DFT results

Formula & Symmetry & Case & Functional & Remark & Substitution energy [eV] \\
\hline
Ti3SiO8 & Cm & Hf substituting for Ti (5-fold site), 1 in 9 & r²SCAN & doubtful: the cell isn't fully relaxed & -0.42 \\
Pd$_{13}$Si$_2$ & P$\bar{1}$, triclinic & Ge at the Si position (Ge$_{Si}$), 1 in 4 & r2SCAN+SOC & doubtful: it includes the strain energy of another functional's geometry & 0.63 \\
TlP5 & Pmc21 & Si substituting for P (site 4 of 8), 1 in 20 & GGA-PBEsol & - & 0.99 \\
B2 FeCo & - & Bi at the Fe position (Bi$_{Fe}$), 1 in 16 & r²SCAN & - & 2.89 \\
Pd2Ge & P31m & In substituting for Ge (site 1 of 2), 1 in 9 & r2SCAN+SOC & doubtful: it includes the strain energy of another functional's geometry & 0.68 \\
Zn$_4$CdS$_2$Se$_3$ & Imm2, orthorhombic & F at the S position (F$_{S}$) (next to 4 Zn), 1 in 6 & LDA & doubtful: it includes the strain energy of another functional's geometry & 0.14 \\
AlIn$_6$P$_5$Sb$_2$ & P1, triclinic & Ge at the Sb position (Ge$_{Sb}$) (site 1 of 2), 1 in 4 & r²SCAN & doubtful & 0.65 \\
TiRh3 & Pm-3m & Sc substituting for Ti, 1 in 8 & GGA-PBEsol & - & 0.28 \\
Bi$_2$PdCs$_2$ & C2/c, monoclinic & Ba at the Cs position (Ba$_{Cs}$) (18-fold site), 1 in 12 & MACE-MPA-0 (machine-learned potential) & doubtful & -0.37 \\
Mn5Si3-type Y$_5$Si$_3$ & - & Na at the Y position (Na$_{Y}$) (15-fold site), 1 in 20 & LDA & doubtful: it includes the strain energy of another functional's geometry & 1.80 \\
Ta4W3Ir & Pmmm & Nb substituting for Ta (next to 2 Ir and 6 W), 1 in 16 & r²SCAN & - & 0.18 \\
TaMo$_2$TiS$_8$ & P$\bar{6}$m2, hexagonal & Sb at the Mo position (Sb$_{Mo}$), 1 in 6 & r2SCAN+rVV10 & - & 4.84 \\
Ga$_4$NP$_2$As & Pm, monoclinic & C at the N position (C$_{N}$), 1 in 4 & LDA & doubtful: it includes the strain energy of another functional's geometry & 2.05 \\
Sr2ScTaO6 & C2/m & Nb substituting for Ta, 1 in 4 & HSE & - & 0.77 \\
Bi$_2$HgRb$_2$Cs$_2$ & R$\bar{3}$m, rhombohedral & Sn at the Bi position (Sn$_{Bi}$), 1 in 8 & r²SCAN & - & 1.22 \\
Al$_5$NiPd$_4$ & P4/mmm, tetragonal & In at the Al position (In$_{Al}$) (site 1 of 3), 1 in 20 & r²SCAN & - & 1.01 \\
Al$_3$Ga$_3$B$_2$P$_8$ & R3m, rhombohedral & N at the P position (N$_{P}$) (site 1 of 8), 1 in 24 & SCAN+rVV10 & doubtful: it includes the strain energy of another functional's geometry & -0.13 \\
CaSrSi$_4$ & P$\bar{3}$m1, trigonal & Cd at the Ca position (Cd$_{Ca}$), 1 in 4 & HSE & doubtful: it includes the strain energy of another functional's geometry & 2.30 \\
L12 CuAu$_3$ & - & Fe at the Cu position (Fe$_{Cu}$), 1 in 8 & PET-OMat-S (machine-learned potential) & - & 0.72 \\
HfZrNb2N4 & P-6m2 & B substituting for N (next to 3 Nb and 3 Zr), 1 in 16 & PET-MAD-S 1.6 (machine-learned potential) & - & 2.34 \\
SnHgCa$_2$ & Fm$\bar{3}$m, cubic & Cd at the Hg position (Cd$_{Hg}$), 1 in 8 & HSE & - & 0.51 \\
ZnMgSSe & Cm, monoclinic & Cu at the Zn position (Cu$_{Zn}$) (next to 1 S and 3 Se), 1 in 8 & HSE & doubtful: it includes the strain energy of another functional's geometry & 2.15 \\
MoW$_4$N$_5$ & P$\bar{6}$m2, hexagonal & Bi at the W position (Bi$_{W}$) (site 1 of 2), 1 in 16 & MACE-MPA-0 (machine-learned potential) & - & 3.47 \\
Pt$_3$Mo$_7$W$_2$ & Pm, monoclinic & Hf at the Mo position (Hf$_{Mo}$) (site 3 of 4), 1 in 14 & GGA-PBEsol & - & -0.40 \\